{"compound": "GaAlN2", "space_group": "P3m1", "system": "neutral Al_i, 36-atom cell, from the pure elements", "method": "PET-OMat-S (machine-learned potential)", "E_form [eV]": 6.53}
{"compound": "alpha-cristobalite germanium(IV) oxide(001) surface", "system": "7.3 Å film", "method": "SCAN", "electron affinity χ [eV]": 6.19}
{"compound": "MoW3Se12", "space_group": "P4", "method": "PBE+D3(BJ)", "ΔHf [eV atom⁻¹]": -0.05}
{"compound": "Hf3ZrO8", "space_group": "P1", "method": "r2SCAN+D3(BJ)-ATM", "calculated VBM–CBM gap [eV]": 4.67}
{"compound": "Ti3N2", "space_group": "R-3c", "method": "LDA", "D(E) averaged from about 0.4 eV below to about 0.4 eV above EF [states/eV per atom]": 0.524}
{"compound": "TaW(100) surface", "space_group": "Cmmm", "system": "4.8 Å film", "method": "AM05", "remark": "doubtful", "D(E) averaged from about 0.2 eV below to about 0.2 eV above EF [states/eV per atom]": 1.317}
{"compound": "1T-nickel ditelluride", "space_group": "P-3m1", "system": "Pt_Ni, 1 in 9", "method": "PBEsol", "D(E) averaged from about 0.4 eV below to about 0.4 eV above EF [states/eV per atom]": 0.511}
{"compound": "ScBiSb2Se3Te3", "space_group": "Pm", "method": "PBE+D3(BJ)", "cell volume per atom [Å3/atom]": 28.8}